First-principles data

ordered ZrTe0.75Se0.25 [Pm] by SevenNet-0 (machine-learned potential) => bulk modulus 90 GPa
ordered In0.5Ga0.5P0.25Sb0.75 [Amm2] by MACE-MPA-0 (machine-learned potential) => elastic Debye temperature 217.8 K
(110) Ti3Co5Al2 surface [P4/mmm], 4.1 Å film by PBEsol => net moment 0.0 μB/atom
Ba2PtPdGa6 [R-3m] by HSE06 => computed band gap 0.0 eV
Sr2ScSbO6, (010)-oriented slab, about 11 Å thick, with S for the outermost O by HISS+SOC => computed band gap 2.6 eV
PtTeCl2 [P2_1/m], Bi substitutional on Pt (Bi_Pt), 1 in 8 by vdW-DF-cx (remark: doubtful: it includes the strain energy of another functional's geometry) => substitution energy -0.3 eV
Au6Ag15Zn11Ni [Cm] by vdW-DF2 => density of states within about 0.4 eV of the Fermi level 0.293 states/eV per atom
(110) PdAuIn2 surface [Fm-3m], 7.0 Å film by r2SCAN+rVV10 => work function 4.6 eV
ordered Hf0.25Ti0.75Ge0.5Si1.5 [C2], neutral Ge monovacancy (V_Ge) (10-fold site), 36-atom cell, from the pure elements by N12 (remark: doubtful: it includes the strain energy of another functional's geometry) => defect formation energy 3.0 eV
(11-20) Y4PdCu2Zn surface [R-3m], 12.2 Å film by r2SCAN => surface energy 1.2 J/m2
(010) BeZnS2 surface [Pmn2_1], 7.2 Å film by r2SCAN => computed band gap 3.6 eV
AgBO2 [C2/c], (001) surface, 5.7 Å film by HSE06 => ionization energy 7.4 eV
La2YO3 [P-3m1], (10-10) surface, 12.1 Å film by BEEF-vdW => density of states within about 0.2 eV of the Fermi level 0.479 states/eV per atom
Ti3Ta2NbRu6 [P4mm], neutral Ta monovacancy (V_Ta) (next to 8 Ru, 4 Ta and 2 Ti), 24-atom cell, from the pure elements by TM (remark: doubtful: it includes the strain energy of another functional's geometry) => defect formation energy 1.7 eV
Ni2MoGe3 [Pmc2_1] by HSE06 => density of states within about 0.4 eV of the Fermi level 0.201 states/eV per atom
HfC [P63/mmc] by PET-OMat-S (machine-learned potential) => volume 13 Å³/atom
(10-10) La3ZnIn2 surface [P-3m1], 14.1 Å film by r2SCAN => mean distance to the nearest neighbour 3.260 Å, distance between the film's outermost nuclei 12.62 Å, shortest distance between two atoms 3.120 Å
HP2-SiS2, Te substitutional on Si (Te_Si) (site 2 of 3), 1 in 12 by r2SCAN => lattice constant a 7.526 Å, lattice constant b 7.488 Å, lattice constant c 15.47 Å, mean distance from the doped site to its 4 nearest neighbours 2.528 Å, change in volume per atom 4.446 %
Ba2TlNbO6 [R-3], neutral O monovacancy (V_O), 30-atom cell by r2SCAN => computed widest gap near the Fermi level 2.268 eV, computed gap between filled and empty levels 2.268 eV
SrPtAuSn2 [P4/nmm], (100) surface, 9.4 Å film by PBEsol => surface energy 0.8 J/m2
La2TaNbO8 [Cm] by TASK (remark: doubtful) => hole mass (harmonic mean over directions) 2.375 m_e
Cu2In5GaP4S4 [I-42m] by AM05 (remark: doubtful: it includes the strain energy of another functional's geometry) => energy of mixing from CuIn3P2S2 and CuGa3P2S2 in the P-4m2 structure 1.210 meV/atom
HfIrRhSn [I-4m2], Ta substitutional on Hf (Ta_Hf), 1 in 8 by r2SCAN => substitution energy 1.5 eV
(001) NbIrB3 surface [Cmcm], 7.9 Å film by PBEsol => surface energy 2.9 J/m2
ordered Mg0.25Hg0.75Se0.25Te0.75 [P1] by r2SCAN => volume 34 Å³/atom
CuAlTe2 [I-42d], Re substituting for Al, 1 in 8 by HSE06 (remark: doubtful: it includes the strain energy of another functional's geometry) => substitution energy 4.0 eV
(110) MgZrPdZn surface [F-43m], 9.2 Å film by WC => work function 3.4 eV
BiTeO4 [Cc] by HISS+SOC => computed widest gap near the Fermi level 4.235 eV, computed gap between filled and empty levels 4.235 eV
HfAgZn [I4mm], (100) surface, 7.6 Å film by mBEEF => work function 4.0 eV
Rb2PdH6 [Fm-3m], neutral H monovacancy (V_H), 36-atom cell, from the pure elements by HSE06 (remark: doubtful: it includes the strain energy of another functional's geometry) => defect formation energy 0.9 eV
Ti5MoC6 [C2/m] by PBEsol => density of states within about 0.4 eV of the Fermi level 0.284 states/eV per atom
Fe5Pt5Pd2, (100)-oriented slab, about 12 Å thick (on the ordered crystal's own axes) by r2SCAN => net moment 1.5 μB/atom